1. Bi$_5$SbTe$_2$Se$_7$, 2D sheet: r2SCAN VBM depth below vacuum 5.94 eV
2. alpha-cristobalite SiO2 (P41212), (101) surface, 8.0 Å film: LDA VBM depth below vacuum 8.91 eV; vs expt.: SiO2 (amorphous): ionisation energy 9.4 eV
3. tetragonal RhTaO$_4$ (I4$_1$md, no. 109), (110) surface, 9.5 Å thin film: HSE06@PBE VBM depth below vacuum 7.52 eV
4. cotunnite-type calcium fluoride, (010) surface, 8.9 Å thin film: PBEsol+D3(BJ) VBM depth below vacuum 7.70 eV; vs expt.: CaF2 (Fm-3m): ionisation energy 11.96 eV (printed as work function, Fermi energy plus half the gap)
5. wurtzite AlSb (P63mc), (11-20) surface, 6.5 Å film: RPBE VBM depth below vacuum 4.94 eV; vs expt.: AlSb (F-43m): ionisation energy 5.2 eV
6. monoclinic lead chromate, (001) surface, 3.5 Å thin film: PBEsol (remark: doubtful) VBM depth below vacuum 7.35 eV
7. 1T-SnSSe, 2D sheet, 3 monolayers: r2SCAN+D3(BJ) (remark: doubtful) VBM depth below vacuum 5.98 eV
8. tetragonal ordered ZnS$_{0.8}$Te$_{0.2}$ (I-4m2, no. 119), (100) surface, 7.7 Å thin film: LDA VBM depth below vacuum 5.18 eV
9. monoclinic TiPt$_2$S$_2$Se$_4$ (Cm, no. 8), 2D sheet, 2 monolayers: PBE (remark: doubtful) VBM depth below vacuum 5.53 eV
10. wurtzite cadmium telluride (P6$_3$mc, no. 186), (10-10) surface, 11.9 Å thin film: r2SCAN VBM depth below vacuum 5.54 eV; vs expt.: CdTe (F-43m): ionisation energy 5.78 eV
11. WMo$_2$S$_2$Se$_4$, 2D sheet: LDA VBM depth below vacuum 5.75 eV
12. tetragonal lithium aluminum oxide (P4$_1$2$_1$2, no. 92), (001) surface, 4.7 Å thin film: RPBE VBM depth below vacuum 5.97 eV